HSE06 on r2SCAN geometries gives an In atom (neighbours O at 2.04, 2.17, 2.18, 2.25, 2.32 and 2.56 Å; nearest metal Zn at 3.12 Å; 5.46 Å from the defect) at an O vacancy (charge +1; the missing O was bonded to 1 Ga and 2 Zn; nearest metals Ga at 1.7 Å, Zn at 2.1 Å, Zn at 2.4 Å, Ga at 3.2 Å and Ga at 3.4 Å) in amorphous form of InGaZnO4 (remark: a learned potential made the glass; it may ionize in a larger cell; this form is never the stable one in HSE06) an integrated s spin density within the atom's PAW sphere of 0.002 electrons, an atomic p spin population (PAW sphere) of 0.001 electrons and a net spin of d character in the atom's projector augmented-wave sphere of 0.000 electrons.